DFT (r2SCAN) gives HfZrO4 (R-3m) a density of 8.48 g/cm³ and a cohesive energy of 7.61 eV/atom.

DFT (r2SCAN) predicts that tetragonal spinel CoMn2O4 has a volume of 10.7 Å³ per atom.

r2SCAN+rVV10 predicts that HfZrBr4F2 (P2/m) has a net moment of 0.00 μB per atom.

DFT (PBE) gives CsRu2P2 (I4/mmm) a volume of 23.3 Å³ per atom.